Calculated properties

We ran r2SCAN+D3(BJ)-ATM on a N atom occupying an O lattice site (N_O) (site 2 of 2) in Sc₂VAlO₆ in R3, no. 146 (doped with 4.17% nitrogen) (remark: doubtful) and found that its computed largest gap near E_F is 2.071 eV.
We ran r2SCAN on the (110) surface of Sr3Pt4Ge2 in C2/m (7.9 Å film) and found that its average DOS within approximately ±0.2 eV of the Fermi level is 0.469 states/eV per atom.
We ran LDA on W₂O₃I₄ in C2/m, no. 12 (remark: doubtful: it includes the strain energy of another functional's geometry) and found that its enthalpy of formation is -1.47 eV atom⁻¹.
When a (11-20) film of VTlF2 (about 10 Å thick (on the ordered crystal's own axes)) is calculated with r2SCAN, the vacuum work function is 2.94 eV.